Na2MnNiO4 (I-4m2)
functional: GGA-PBE
DOS within ~0.2 eV of E_F: 0.272 states/eV per atom
spin polarization near the Fermi level: 25.99 %
maximum atom-resolved spin moment: 3.360 μ_B

Ru3LaSi2 (P6/mmm), -1.5% [0001] uniaxial strain
functional: GGA-PBE
DOS within ~0.2 eV of E_F: 0.870 states/eV per atom
uniaxial tensile stress (negative in compression): -0.757 GPa

In2BAs3 (P3m1), +1% biaxial strain parallel to (0001)
functional: GGA-PBE
DOS within ~0.2 eV of E_F: 0.070 states/eV per atom
energy relative to the unstrained structure: 1.522 meV per atom
average in-plane stress (σ_xx + σ_yy)/2 (tensile > 0): 1.034 GPa

Fe3MnB4 (Pm)
functional: r²SCAN
DOS within ~0.2 eV of E_F: 0.541 states/eV per atom
spin polarization near the Fermi level: -24.38 %
maximum atom-resolved spin moment: 2.271 μ_B

B2 CoFe (Pm-3m)
functional: GGA-PBEsol
DOS within ~0.2 eV of E_F: 0.764 states/eV per atom
spin polarization near the Fermi level: -58.15 %
modulus of rigidity (Hill average): 100.1 GPa
E_VRH: 260.3 GPa
maximum atom-resolved spin moment: 2.713 μ_B
Poisson's ratio (Hill): 0.301
lab value: ordered moment = 3.05 μB (ordered CsCl type, for Fe, approximate)

WAgP2Se6 (C2)
functional: DFT-LDA
DOS within ~0.2 eV of E_F: 0.530 states/eV per atom

NiSi2 (Fm-3m)
functional: GGA-PBEsol
DOS within ~0.2 eV of E_F: 0.298 states/eV per atom
mean Fermi speed: 6.618 10⁵ m/s

VTa2Si6 (C222)
functional: GGA-PBE
DOS within ~0.2 eV of E_F: 0.416 states/eV per atom

Hg2SbBr (P3m1)
functional: GGA-PBE
DOS within ~0.2 eV of E_F: 0.345 states/eV per atom
mean Fermi speed: 6.704 10⁵ m/s

ZnGeN2 (P-6m2)
functional: DFT-LDA
remark: doubtful
DOS within ~0.2 eV of E_F: 0.312 states/eV per atom

Nb2CSb MAX phase (P63/mmc)
functional: AM05
DOS within ~0.2 eV of E_F: 0.562 states/eV per atom

Pd6GeSi2 (P-6), +3% equibiaxial strain in (0001), other strain components zero
functional: GGA-PBE
remark: doubtful: the k-mesh, or the interpolation on it, may be too coarse
DOS within ~0.2 eV of E_F: 0.240 states/eV per atom